Calculated properties

crystal; symmetry; functional; energy of formation [eV per atom]
V3Rh2; No. 139; DFT (r2SCAN); -0.30